crystal & space group & functional & wavenumber of the lowest-lying optical phonon at the Brillouin zone centre (negative if imaginary) [cm^-1] \\
\hline
cubic Al1 Ga1 Mo6 & #200 & MACE-MPA-0 (machine-learned potential) & 124.4 \\
wurtzite SiGe & P63mc & revPBE & 74.77 \\
trigonal Cd1 Pb1 Te2 & #156 & MACE-MPA-0 (machine-learned potential) & 17.93 \\
D019 yttrium trialuminide & #194 & PET-OMAD-S (machine-learned potential) & 120.0 \\